Crystal & Case & Theory & Remark & Result \\
\hline
AlAs (space group F-43m) doped with Te to 1.4×10²¹ cm⁻³ (6.25% substitution of As) & periodic dopants in charge state q = 0, undoped lattice parameters from r2SCAN, w/o SOC & HSE06 on r2SCAN geometries & not checked against measurements & E(lowest split CBM level, doped) − E_CBM(undoped) -0.367 eV; spectral weight of the lowest level formed by splitting of the conduction band edge E_c 33 %; ΔE of the second-lowest split CBM level (doped minus undoped) -0.015 eV; spectral weight carried by the second-lowest level arising from the conduction-band-edge splitting 67 % \\
MgZnO2 in space group Pmc2₁ doped to 1.3×10²¹ cm⁻³ with Zr on the Zn sublattice (6.25% of sites) & neutral dopants arranged periodically in an ordered alloy, fixed undoped r2SCAN cell, without spin-orbit interaction & LAK on r2SCAN geometries & not checked against measurements; the conduction band edge is ill-defined & E(lowest split CBM level, doped) − E_CBM(undoped) -0.417 eV; spectral weight of the lowest level formed by splitting of the conduction band edge E_c 66 %; ΔE of the second-lowest split CBM level (doped minus undoped) 0.975 eV; spectral weight carried by the second-lowest level arising from the conduction-band-edge splitting 28 % \\
AlP (F-43m) with Te on 3.12% of the P sites (7.6×10²⁰ cm⁻³) & periodic array of neutral dopants, at the undoped r2SCAN lattice, no spin-orbit coupling & LAK on r2SCAN geometries & not checked against measurements & E(lowest split CBM level, doped) − E_CBM(undoped) -0.199 eV; spectral weight of the lowest level formed by splitting of the conduction band edge E_c 33 %; ΔE of the second-lowest split CBM level (doped minus undoped) 0.010 eV; spectral weight carried by the second-lowest level arising from the conduction-band-edge splitting 66 % \\
cubic BN (F-43m) with S/(S+N) = 3.12% (2.7×10²¹ cm⁻³) & periodic dopants in charge state q = 0, undoped lattice parameters from r2SCAN, w/o SOC & LAK on r2SCAN geometries & not checked against measurements & E(lowest split CBM level, doped) − E_CBM(undoped) -0.343 eV; spectral weight of the lowest level formed by splitting of the conduction band edge E_c 33 %; ΔE of the second-lowest split CBM level (doped minus undoped) -0.258 eV; spectral weight carried by the second-lowest level arising from the conduction-band-edge splitting 66 % \\
InAlP2, P-4m2 phase, with 6.25% of P replaced by Ge (1.4 × 10^21 cm^-3) & neutral dopants arranged periodically in an ordered alloy, fixed undoped r2SCAN cell, without spin-orbit interaction & HSE06 on r2SCAN geometries & not checked against measurements; its carriers are neither clearly free nor bound & doping-induced shift of the lowest sublevel of the split E_c (minority spin, ↓) 0.016 eV; spectral weight carried by the lowest level split from the bottom of the conduction band, for minority spin 47 %; ΔE on doping, 2nd-lowest split CBM level (minority spin) 0.060 eV; minority-spin spectral weight of the second-lowest CBM sublevel 50 % \\
4H-SiC (P63mc) with Mg on 1.56% of the C sites (7.6×10²⁰ cm⁻³) & periodic array of neutral dopants, site beside 4 Si (hexagonal), at the undoped r2SCAN lattice, site symmetry m, no spin-orbit coupling & r2SCAN & not checked against measurements; another form is close in energy, and other methods may prefer it & doping-induced shift of the lowest sublevel of the split E_c (minority spin, ↓) -1.341 eV; spectral weight carried by the lowest level split from the bottom of the conduction band, for minority spin 9 %; ΔE on doping, 2nd-lowest split CBM level (minority spin) 0.036 eV; minority-spin spectral weight of the second-lowest CBM sublevel 62 %; change on doping of the energy of the third-lowest level split off the conduction band edge, minority-spin channel 0.241 eV; spectral weight of level 3 (third-lowest in energy) of the split conduction band edge, minority spin 12 % \\
O-doped AlN (P63mc, 2.78% of N sites substituted, 1.3×10²¹ cm⁻³) & periodic dopants in charge state q = 0, undoped lattice parameters from r2SCAN, w/o SOC & LAK on r2SCAN geometries & not checked against measurements & E(lowest split CBM level, doped) − E_CBM(undoped) -0.320 eV; spectral weight of the lowest level formed by splitting of the conduction band edge E_c 88 %; ΔE of the second-lowest split CBM level (doped minus undoped) 0.956 eV; spectral weight carried by the second-lowest level arising from the conduction-band-edge splitting 11 % \\
carbon-doped AlP (F-43m) with a dopant concentration of 7.6×10²⁰ atoms/cm³ (3.12% of the phosphorus replaced) & periodic dopants in charge state q = 0, undoped lattice parameters from r2SCAN, w/o SOC & LAK on r2SCAN geometries & not checked against measurements & E(lowest split CBM level, doped) − E_CBM(undoped) 0.042 eV; spectral weight of the lowest level formed by splitting of the conduction band edge E_c 66 %; ΔE of the second-lowest split CBM level (doped minus undoped) 0.123 eV; spectral weight carried by the second-lowest level arising from the conduction-band-edge splitting 33 % \\
beta-Ga2O3 (C2/m) containing 3.2×10²¹ lead atoms per cubic centimeter in place of 8.33% of its gallium atoms & ordered neutral dopants, site CN = 6 (O neighbors), undoped-host lattice (r2SCAN), site sym. m, w/o SOC & r2SCAN & not checked against measurements; its carriers are neither clearly free nor bound; the conduction band edge is ill-defined & energy change from undoped to doped crystal for the lowest majority-spin sublevel of the conduction band minimum -1.374 eV; spectral weight of the lowest majority-spin level of the split conduction band minimum 58 %; change in energy on doping of the second-lowest component of the split majority-spin conduction band edge 1.059 eV; share of spectral weight in the second-lowest sublevel of the split CBM, majority spin 39 % \\
hexagonal ZnO (P63mc) in which Bi substitutes for 1.39% of the Zn (dopant concentration 5.9×10²⁰ cm⁻³) & periodic dopants in charge state q = 0, undoped lattice parameters from r2SCAN, w/o SOC & r2SCAN & not checked against measurements & E(lowest split CBM level, doped) − E_CBM(undoped) -1.446 eV; spectral weight of the lowest level formed by splitting of the conduction band edge E_c 14 %; ΔE of the second-lowest split CBM level (doped minus undoped) 0.184 eV; spectral weight carried by the second-lowest level arising from the conduction-band-edge splitting 84 % \\
2H-MoS2 (P63/mmc) with Os on 4.17% of the Mo sites (7.7×10²⁰ cm⁻³) & bulk layered crystal, periodic array of neutral dopants, at the undoped r2SCAN+rVV10 lattice, site symmetry mm2, no spin-orbit coupling & TASK on r2SCAN+rVV10 geometries & not checked against measurements & E(lowest split CBM level, doped) − E_CBM(undoped) -0.271 eV; spectral weight of the lowest level formed by splitting of the conduction band edge E_c 11 %; ΔE of the second-lowest split CBM level (doped minus undoped) -0.018 eV; spectral weight carried by the second-lowest level arising from the conduction-band-edge splitting 65 %; doping-induced conduction band edge shift ΔE_c for the third split level from the bottom 0.207 eV; share of spectral weight in the third-lowest sublevel of the split CBM 9 % \\
InAlP2, P-4m2 phase, with 6.25% of P replaced by Te (1.4 × 10^21 cm^-3) & neutral dopants arranged periodically in an ordered alloy, fixed undoped r2SCAN cell, without spin-orbit interaction & HSE06 on r2SCAN geometries & not checked against measurements & E(lowest split CBM level, doped) − E_CBM(undoped) -0.460 eV; spectral weight of the lowest level formed by splitting of the conduction band edge E_c 39 %; ΔE of the second-lowest split CBM level (doped minus undoped) 0.042 eV; spectral weight carried by the second-lowest level arising from the conduction-band-edge splitting 49 %; doping-induced conduction band edge shift ΔE_c for the third split level from the bottom 0.237 eV; share of spectral weight in the third-lowest sublevel of the split CBM 10 % \\
2H-MoS2 (space group P63/mmc) with Ru replacing 4.17% of the Mo atoms (7.7×10²⁰ cm⁻³) & bulk layered crystal, periodic neutral dopants, undoped r2SCAN+rVV10 lattice, site symmetry mm2, no SOC & HSE06 on r2SCAN+rVV10 geometries & not checked against measurements; another form is close in energy, and other methods may prefer it & E(lowest split CBM level, doped) − E_CBM(undoped) -0.169 eV; spectral weight of the lowest level formed by splitting of the conduction band edge E_c 15 %; ΔE of the second-lowest split CBM level (doped minus undoped) 0.031 eV; spectral weight carried by the second-lowest level arising from the conduction-band-edge splitting 62 %; doping-induced conduction band edge shift ΔE_c for the third split level from the bottom 0.130 eV; share of spectral weight in the third-lowest sublevel of the split CBM 10 % \\
AlN (P63mc) with Pb on 2.78% of the Al sites (1.3×10²¹ cm⁻³) & periodic array of neutral dopants, at the undoped r2SCAN lattice, no spin-orbit coupling & r2SCAN & not checked against measurements; the conduction band edge is ill-defined & doping-induced shift of the lowest sublevel of the split E_c (minority spin, ↓) -1.622 eV; spectral weight carried by the lowest level split from the bottom of the conduction band, for minority spin 24 %; ΔE on doping, 2nd-lowest split CBM level (minority spin) 0.242 eV; minority-spin spectral weight of the second-lowest CBM sublevel 74 % \\
2H-MoS2 (space group P63/mmc) with I replacing 2.08% of the S atoms (7.7×10²⁰ cm⁻³) & periodically doped bulk layered solid, neutral dopants, cell held at the pristine r2SCAN+rVV10 size and shape, no spin-orbit interaction & HSE06 on r2SCAN+rVV10 geometries & not checked against measurements; its carriers are neither clearly free nor bound & energy change from undoped to doped crystal for the lowest majority-spin sublevel of the conduction band minimum -0.485 eV; spectral weight of the lowest majority-spin level of the split conduction band minimum 19 %; change in energy on doping of the second-lowest component of the split majority-spin conduction band edge -0.031 eV; share of spectral weight in the second-lowest sublevel of the split CBM, majority spin 66 %; shift on doping of the third-lowest level of the split conduction band edge (majority spin) 0.066 eV; share of spectral weight in the third-lowest sublevel of the split CBM, majority spin 7 % \\
In2O3 (Ia-3) with Se on 3.12% of the In sites (9.5×10²⁰ cm⁻³) & periodic array of neutral dopants, site beside 6 O, at the undoped r2SCAN lattice, site symmetry 1, no spin-orbit coupling & r2SCAN & not checked against measurements; another form is close in energy, and other methods may prefer it & E(lowest split CBM level, doped) − E_CBM(undoped) -1.364 eV; spectral weight of the lowest level formed by splitting of the conduction band edge E_c 15 %; ΔE of the second-lowest split CBM level (doped minus undoped) 0.181 eV; spectral weight carried by the second-lowest level arising from the conduction-band-edge splitting 79 % \\
4H-SiC (P63mc) with Tl on 1.56% of the C sites (7.6×10²⁰ cm⁻³) & periodic array of neutral dopants, site beside 4 Si (hexagonal), at the undoped r2SCAN lattice, site symmetry 3m, no spin-orbit coupling & LAK on r2SCAN geometries & not checked against measurements; another form is close in energy, and other methods may prefer it & doping-induced shift of the lowest sublevel of the split E_c (minority spin, ↓) -0.217 eV; spectral weight carried by the lowest level split from the bottom of the conduction band, for minority spin 20 %; ΔE on doping, 2nd-lowest split CBM level (minority spin) 0.008 eV; minority-spin spectral weight of the second-lowest CBM sublevel 9 %; change on doping of the energy of the third-lowest level split off the conduction band edge, minority-spin channel 0.065 eV; spectral weight of level 3 (third-lowest in energy) of the split conduction band edge, minority spin 64 % \\
2H-WSe2 (P63/mmc) with Mn on 4.17% of the W sites (6.7×10²⁰ cm⁻³) & bulk layered crystal, periodic array of neutral dopants, at the undoped r2SCAN+rVV10 lattice, site symmetry mm2, no spin-orbit coupling & r2SCAN on r2SCAN+rVV10 geometries & not checked against measurements; another form is close in energy, and other methods may prefer it & energy change from undoped to doped crystal for the lowest majority-spin sublevel of the conduction band minimum 0.011 eV; spectral weight of the lowest majority-spin level of the split conduction band minimum 45 %; change in energy on doping of the second-lowest component of the split majority-spin conduction band edge 0.075 eV; share of spectral weight in the second-lowest sublevel of the split CBM, majority spin 12 %; shift on doping of the third-lowest level of the split conduction band edge (majority spin) 0.132 eV; share of spectral weight in the third-lowest sublevel of the split CBM, majority spin 10 % \\
InAlP2 (P-4m2) with S on 3.12% of the P sites (6.8×10²⁰ cm⁻³) & ordered alloy, periodic array of neutral dopants, at the undoped r2SCAN lattice, no spin-orbit coupling & TASK on r2SCAN geometries & not checked against measurements & E(lowest split CBM level, doped) − E_CBM(undoped) -0.141 eV; spectral weight of the lowest level formed by splitting of the conduction band edge E_c 44 %; ΔE of the second-lowest split CBM level (doped minus undoped) 0.006 eV; spectral weight carried by the second-lowest level arising from the conduction-band-edge splitting 50 % \\
hexagonal InN (P63mc) in which C substitutes for 1.39% of the In (dopant concentration 4.5×10²⁰ cm⁻³) & supercell with periodic neutral dopants, lattice constants from r2SCAN for the undoped host, m site, no spin-orbit & LAK on r2SCAN geometries & not checked against measurements & E(lowest split CBM level, doped) − E_CBM(undoped) -0.077 eV; spectral weight of the lowest level formed by splitting of the conduction band edge E_c 73 %; ΔE of the second-lowest split CBM level (doped minus undoped) 0.032 eV; spectral weight carried by the second-lowest level arising from the conduction-band-edge splitting 23 % \\
GaAlAs2 (P-4m2) with Se on 1.56% of the As sites (3.4×10²⁰ cm⁻³) & ordered alloy, periodic array of neutral dopants, at the undoped r2SCAN lattice, no spin-orbit coupling & r2SCAN & not checked against measurements & E(lowest split CBM level, doped) − E_CBM(undoped) -0.089 eV; spectral weight of the lowest level formed by splitting of the conduction band edge E_c 39 %; ΔE of the second-lowest split CBM level (doped minus undoped) -0.023 eV; spectral weight carried by the second-lowest level arising from the conduction-band-edge splitting 50 %; doping-induced conduction band edge shift ΔE_c for the third split level from the bottom 0.040 eV; share of spectral weight in the third-lowest sublevel of the split CBM 9 % \\
MgZnO2 in space group Pmc2₁ doped to 1.3×10²¹ cm⁻³ with Sb on the Zn sublattice (6.25% of sites) & ordered alloy, periodic neutral dopants, undoped r2SCAN lattice, site symmetry m, no SOC & HSE06 on r2SCAN geometries & not checked against measurements; another form is close in energy, and other methods may prefer it & E(lowest split CBM level, doped) − E_CBM(undoped) -2.789 eV; spectral weight of the lowest level formed by splitting of the conduction band edge E_c 17 %; ΔE of the second-lowest split CBM level (doped minus undoped) 0.196 eV; spectral weight carried by the second-lowest level arising from the conduction-band-edge splitting 79 % \\
Zn2SnO4 (P4122) with Ge on 6.25% of the Zn sites (1.5×10²¹ cm⁻³) & periodic array of neutral dopants, site beside 4 O, at the undoped r2SCAN lattice, site symmetry 2, no spin-orbit coupling & r2SCAN & not checked against measurements; another form is close in energy, and other methods may prefer it; the conduction band edge is ill-defined & E(lowest split CBM level, doped) − E_CBM(undoped) -0.839 eV; spectral weight of the lowest level formed by splitting of the conduction band edge E_c 60 %; ΔE of the second-lowest split CBM level (doped minus undoped) 0.860 eV; spectral weight carried by the second-lowest level arising from the conduction-band-edge splitting 39 % \\
Zn2SnO4 (P4122):Ta_Zn 6.25%, 1.5×10²¹ cm⁻³ & neutral dopant in a periodic supercell, site coordinated by 6 O, undoped r2SCAN lattice parameters, site symmetry 1, without SOC & TASK on r2SCAN geometries & not checked against measurements; its carriers are neither clearly free nor bound; the conduction band edge is ill-defined & energy change from undoped to doped crystal for the lowest majority-spin sublevel of the conduction band minimum -1.285 eV; spectral weight of the lowest majority-spin level of the split conduction band minimum 33 %; change in energy on doping of the second-lowest component of the split majority-spin conduction band edge 0.404 eV; share of spectral weight in the second-lowest sublevel of the split CBM, majority spin 28 %; shift on doping of the third-lowest level of the split conduction band edge (majority spin) 0.505 eV; share of spectral weight in the third-lowest sublevel of the split CBM, majority spin 34 % \\